LiScAs2O7 [C2], ε = +2.4% along [100], all other strain components zero by DFT-PBEsol → electron band mass 0.57 mₑ
CdTe by GW (G₀W₀@PBE) → calculated lowest direct band-gap energy E_dir 1.565 eV; vs experiment: band gap = 1.5 eV (sphalerite, at Γ)